| crystal | symmetry | case | theory | remark | highest-frequency Γ mode without LO–TO splitting [cm-1] |
|---|---|---|---|---|---|
| Sn2CuNiCo | P3m1 | -1% biaxial strain in the (11-20) plane | CHGNet 0.3.0 (machine-learned potential) | without LO-TO splitting | 227 |